DFT results

[PBEsol] TaNi2Be in P63/mmc, (20-21) surface, no spin: surface energy per unit area = 2.91 J/m2
[HSE06] YAgZnAs2 in P3m1: enthalpy of formation = -0.76 eV/atom
[r2SCAN] Sc4Cu7Be in P-3m1, (10-13) surface: surface energy per unit area = 1.66 J/m2
[the study of doping limits (r2SCAN, against HSE06's band edges)] orthorhombic BaCuScS₃ in Cmcm: p-type doping limit relative to the valence band maximum = -0.56 eV, E_C − E_F at the n-type doping limit = 0.22 eV
[RPBE] monoclinic CaCoSi₂ in P2₁/m, (100) face: RPBE molecular adsorption energy of NH₃ = -0.63 eV
[RPBE] Sc8ThN9 in I4/mmm, (110) surface: RPBE-calculated oxygen adsorption energy ΔE_O* = -0.55 eV
[HSE06 with spin-orbit coupling where it matters, over all directions] triclinic Nd₂Ge₃O₉ in P1̄, carriers: electrons (remark: without spin-orbit coupling): effective mass of electrons = 0.43 mₑ
[r2SCAN] monoclinic Ti₂Cr₂ZnSi₇ in C2/c, (110) face: E_vac − E_F = 4.53 eV
[r2SCAN] hexagonal Y₃Cu₅ in P6̄2m: elastic shear modulus = 19 GPa, Young's modulus of elasticity = 52 GPa
[r2SCAN+rVV10] monoclinic La₂YMgO₅Cl in P2₁/c: elastic shear modulus = 52 GPa, Young's modulus of elasticity = 133 GPa
[r2SCAN+rVV10] tetragonal Tl₂GaAlTe₄ in I4̄2m: E_b (hydrogenic donor) = 12.5 meV, orbit radius of a donor electron in the hydrogenic model = 19.5 angstrom, hydrogenic acceptor ionization energy E_A = 15.4 meV, orbit radius of an acceptor-bound hole in the hydrogenic model = 14.6 angstrom, static relative permittivity ε_r screening a point charge = 29.1
[r2SCAN] monoclinic Ta₁₈N₂₉ in Cm, without spin polarization: mean atomic volume = 13.0 Å³ per atom
[r2SCAN] tetragonal Co₈Pt₁₆BP₃ in P4/mmm: elastic shear modulus = 82 GPa, Young's modulus of elasticity = 218 GPa
[r2SCAN] monoclinic ZnV₇O₁₆ in Pm: net magnetic moment μ = 0.21 μB/atom
[r2SCAN] tetragonal MnNi₂CdSb₂ in I4̄2d: computed VBM–CBM gap = 0.00 eV
[r2SCAN+rVV10] rhombohedral Th₂SiC in R3̄m, (101̄4) face: E_vac − E_F = 3.67 eV
[r2SCAN] monoclinic Y₅Ni₁₀Al₂ in Cm: enthalpy of formation = -0.43 eV/atom
[r2SCAN] NiMoPS2 in P3m1, (0001) surface: surface energy per unit area = 0.04 J/m2
[HSE06] trigonal Li₂CaO₂ in P3̄m1: computed minimum direct band gap = 6.65 eV
[r2SCAN+rVV10] tetragonal RbLiSn₂ in I4₁/acd: computed VBM–CBM gap = 0.95 eV
[the study of doping limits (r2SCAN+rVV10, against HSE06's band edges)] rhombohedral ZrSnO₃ in R3̄: p-type doping limit relative to the valence band maximum = 0.51 eV, E_C − E_F at the n-type doping limit = 1.02 eV
[r2SCAN] orthorhombic Zn₃CrN₄ in Pmn2₁, (010) face, without spin polarization: VBM depth below vacuum = 5.23 eV
[HSE06 (on a learned potential's structures, which DFT didn't relax again where its forces were small, with any size correction from that potential's own relaxations, and in HSE06's lattice)] orthorhombic Sc₃BO₆ in Pnma, ion: Cu, by: interstitial, directions: 1: HSE06 migration barrier of interstitial Cu along the lowest-energy path = 1.59 eV
[r2SCAN+rVV10] hexagonal La₅Bi₃ in P6₃/mcm (remark: the magnetic order is undecided): net magnetic moment μ = 0.21 μB/atom